Calculated properties

formula; symmetry; system; theory; remark; binding energy (positive if they attract) [eV]
copper; No. 225; pair of substitutional Al and S atoms on the Cu sublattice, 108-site supercell, pair separation 5.13 Å, ideal site separation 5.05 Å, 1 common host neighbor; DFT (r2SCAN); this method missed its lab check on indium's pairs in Cu and Ag; 0.014